{"formula": "OsSi", "sg": "Pm-3m", "case": "+4.5% shear strain between [110] and [001]", "xc": "PBE", "lowest optical-branch frequency at the BZ center (negative for an imaginary mode) [1/cm]": 178.6}
{"formula": "GaB5N3P3", "sg": "Amm2", "xc": "GFN1-xTB (tight binding)", "lowest optical-branch frequency at the BZ center (negative for an imaginary mode) [1/cm]": -297.9}
{"formula": "CaGaSiH", "sg": "P3m1", "xc": "PBE", "lowest optical-branch frequency at the BZ center (negative for an imaginary mode) [1/cm]": 144.6}
{"formula": "MnFe2Pd4Ni5", "sg": "Pmm2", "xc": "PET-OMat-S (machine-learned potential)", "lowest optical-branch frequency at the BZ center (negative for an imaginary mode) [1/cm]": 84.92}
{"formula": "hexagonal Li3P", "sg": "P63/mmc", "case": "+3% biaxial strain in the (0001) plane, other dimensions held", "xc": "PBEsol", "lowest optical-branch frequency at the BZ center (negative for an imaginary mode) [1/cm]": 119.2}
{"formula": "YbSi", "sg": "Cmcm, #63", "case": "+1.6% uniaxial strain along [100]", "xc": "MACE-MPA-0 (machine-learned potential)", "lowest optical-branch frequency at the BZ center (negative for an imaginary mode) [1/cm]": 62.85}
{"formula": "rutile MgF2", "sg": "P42/mnm, #136", "xc": "PBEsol", "lowest optical-branch frequency at the BZ center (negative for an imaginary mode) [1/cm]": 83.33}
{"formula": "antiperovskite Sc3BPb", "xc": "PET-MAD-S 1.6 (machine-learned potential)", "lowest optical-branch frequency at the BZ center (negative for an imaginary mode) [1/cm]": 110.2}
{"formula": "xenotime YPO4", "xc": "r2SCAN", "lowest optical-branch frequency at the BZ center (negative for an imaginary mode) [1/cm]": 117.1}
{"formula": "BAs", "sg": "P63/mmc, #194", "case": "+1.5% uniaxial strain along [11-20]", "xc": "vdW-DF", "lowest optical-branch frequency at the BZ center (negative for an imaginary mode) [1/cm]": 23.27}
{"formula": "CaIn2Se4", "sg": "I-42m, #121", "xc": "MACE-MPA-0 (machine-learned potential)", "lowest optical-branch frequency at the BZ center (negative for an imaginary mode) [1/cm]": 53.35}
{"formula": "AuCuSnBi", "sg": "P3m1, #156", "xc": "PET-MAD-S 1.6 (machine-learned potential)", "lowest optical-branch frequency at the BZ center (negative for an imaginary mode) [1/cm]": 69.05}